Computed values

Compound, Space group, System, Method, Elastic strain energy [meV atom⁻¹], Uniaxial tensile stress (negative in compression) [GPa]
cubic perovskite BaMoO3, Pm-3m, "+1% uniaxial strain along [001], other dimensions held", PET-OMat-S (machine-learned potential), 0.951, 1.967